First-principles data

With r²SCAN+rVV10, we obtain for the reaction Si-H* + InMe3 → Si-InMe2* + CH4 (ligand exchange on a hydrogen-ended surface) on Si(111), with one H on each top Si atom (1.15 nm² cell) a product bond length r(In–Si) for the newly formed bond of 2.60 Å.